gaseous Co(CO)4 / PBE0-D3(BJ) / closest Co-C separation between the central atom and its ligands: 1.809 angstrom / maximum Co-C distance between the central atom and its ligands: 1.819 angstrom / partial charge on the central Co from IAO population analysis: 0.67 e / q(Co) of the central atom from Bader analysis: 0.63 e
4H-silicon carbide, point defect F_C, 4H polytype, hexagonal C site, charge state +1, F relaxed off-center, free-carrier scattering neglected, defect concentration 1×10²⁰ cm⁻³ / r²SCAN + T-matrix and Boltzmann transport (remark: this method missed its lab check on dopants that give free carriers) / average defect scattering rate of 2 THz phonons from mass contrast alone: 0.0044 ns⁻¹ / average defect scattering rate of 3 THz phonons from mass contrast alone: 0.023 ns⁻¹ / average defect scattering rate of 4 THz phonons from mass contrast alone: 0.075 ns⁻¹ / average defect scattering rate of 6 THz phonons from mass contrast alone: 0.44 ns⁻¹ / average defect scattering rate of 8 THz phonons from mass contrast alone: 2.4 ns⁻¹ / average defect scattering rate of 12 THz phonons from mass contrast alone: 2.5 ns⁻¹
non-crystalline Al₂O₃ with 7.2 surface OH groups per square nanometer, reaction Ru(PhEt)(Et-chd) → Ru(PhEt)* + Et-chd (Ru(PhEt)(Et-chd) = (1-ethyl-1,4-cyclohexadiene)(ethylbenzene)ruthenium), surface cell area 1.11 nm², p = 10 Pa / transition-state theory on rev-vdW-DF2//r²SCAN+rVV10 (remark: this method missed its lab check on sticking probabilities; a lower path may exist; an upper limit; from a constrained structure, not a true saddle; one patch of a glass that a learned potential made; the slab has a lower form; with estimated vibrations) / log10(net TOF / s⁻¹) at 150 °C, without competing reactions: -21.5 / log10(net TOF / s⁻¹) at 250 °C, without competing reactions: -17.5 / log10(net TOF / s⁻¹) at 350 °C, without competing reactions: -15.0 / log10(net TOF / s⁻¹) at 450 °C, without competing reactions: -13.2
clean (110) surface of tungsten, Mo(CO)6 adsorbed, in-plane cell area 1.13 nm² / optB88-vdW//r²SCAN+rVV10 (remark: not checked against measurements; the adsorbed molecule has a nearly broken bond) / molecular E_ads, negative for exothermic adsorption: -4.43 eV